formula	symmetry	case	method	remark	substitution energy E_sub [eV]
PtAg3 intermetallic	Pm-3m, cubic	Pd on the Pt site, 1 of 8 replaced	MACE-MPA-0 (machine-learned potential)	-	-0.24
hafnium tantalum carbide (HfTa4C5)	I4/m, tetragonal	S on the C site (next to 2 Hf and 4 Ta), 1 of 15 replaced	r2SCAN	-	1.36
barium phosphide (Ba5P4)	Cmce, orthorhombic	La on the Ba site (14-fold site), 1 of 20 replaced	r2SCAN+D4	-	0.25
kawazulite (Bi2Te2Se)	-	As on the Bi site, 1 of 14 replaced	vdW-DF-cx	doubtful: it includes the strain energy of another functional's geometry	0.74
yttrium cobalt nickel oxide (Y2CoNiO6)	R-3, rhombohedral	Mg on the Ni site, 1 of 4 replaced	PBEsol	doubtful	-3.75
MgCu4Zn3 intermetallic	P4/mmm, tetragonal	In on the Zn site (site 3 of 3), 1 of 12 replaced	MACE-MPA-0 (machine-learned potential)	-	0.47
AlB5N6	C2	Ga substituting for B (site 2 of 3), 1 in 20	PBEsol	doubtful: the cell isn't fully relaxed	2.53
Hf5C4N	C2/m, monoclinic	Mo on the Hf site (site 1 of 3), 1 of 15 replaced	r2SCAN	-	3.07
Be2Zn4SeTe5	Cm, monoclinic	Li on the Zn site (site 4 of 4), 1 of 12 replaced	HSE06	-	0.31
WNi9Sn2 intermetallic	P4/mmm, tetragonal	Cd on the Sn site, 1 of 8 replaced	r2SCAN	-	0.42
ScRhGaAl4 intermetallic	P4/mmm, tetragonal	In on the Al site, 1 of 16 replaced	PBEsol	-	0.65
palladium nickel germanide (PdNiGe)	P4/nmm, tetragonal	Ga on the Ni site, 1 of 8 replaced	PET-OMat-S (machine-learned potential)	-	1.49
AgSn2Bi intermetallic	P21/m, monoclinic	In on the Sn site, 1 of 12 replaced	PBEsol	-	0.06
La3Pt4 intermetallic	R-3, rhombohedral	Lu on the La site, 1 of 12 replaced	r2SCAN	-	0.00
titanium germanide (Ti5Ge3)	P63/mcm, hexagonal	Cu on the Ti site (15-fold site), 1 of 20 replaced	PBEsol	-	1.84
yttrium antimonide (Y5Sb3)	P63/mcm, hexagonal	As on the Sb site, 1 of 12 replaced	PET-OMat-S (machine-learned potential)	-	-0.27
yttrium chromium silver carbide (Y2CrAgC)	P4/mmm, tetragonal	Zr on the Y site, 1 of 12 replaced	SevenNet-l3i5 (machine-learned potential)	-	0.17
FeGa3	P42/mnm	Na substituting for Fe, 1 in 8	r2SCAN+rVV10	doubtful	3.70
delafossite AgInO2	-	Rh on the In site, 1 of 7 replaced	HSE06	doubtful: it includes the strain energy of another functional's geometry	1.60
Lu2Sn2O7	Fd-3m	Y substituting for Lu, 1 in 8	r2SCAN+rVV10	doubtful: it includes the strain energy of another functional's geometry	-0.33
B2 CoFe	-	Li on the Fe site, 1 of 16 replaced	SevenNet-l3i5 (machine-learned potential)	-	0.24
Y2TeSe	R3m	Cl substituting for Se, 1 in 7	r2SCAN+D3(BJ)+SOC	doubtful: it includes the strain energy of another functional's geometry	1.51
Ruddlesden–Popper Sr3Ti2O7	I4/mmm	Pb substituting for Sr (12-fold site), 1 in 12	HSE06	doubtful: it includes the strain energy of another functional's geometry	4.70
LaPt2Ga intermetallic	Pnma, orthorhombic	Pd on the Pt site (5-fold site), 1 of 16 replaced	r2SCAN	-	0.44
tantalum selenide (TaSe2)	P-6m2, hexagonal	Sb on the Ta site (site 1 of 3), 1 of 12 replaced	HSE06+D3(BJ)	doubtful: it includes the strain energy of another functional's geometry	4.00
Ti2GaN MAX phase	-	Co on the Ga site, 1 of 8 replaced	PET-OMat-S (machine-learned potential)	-	1.33
MAX-phase Ti2GaC	-	Cl on the C site, 1 of 8 replaced	PBEsol	doubtful	1.28
Co3PtAl4 intermetallic	P4/mmm, tetragonal	Ge on the Al site, 1 of 16 replaced	r2SCAN	-	1.51
MgV2O4	I41/amd	Cu substituting for V, 1 in 8	PBEsol	-	3.28
scandium iridium phosphide (Sc2Ir5P2)	P4/mmm, tetragonal	Au on the Ir site (14-fold site), 1 of 20 replaced	PBEsol	-	-0.10
TiV5W2	I4/mmm	Hf substituting for Ti, 1 in 4	r2SCAN+D3(BJ)-ATM	-	0.70
pyrite-type MgSe2	-	I on the Se site, 1 of 16 replaced	MACE-MPA-0 (machine-learned potential)	-	0.55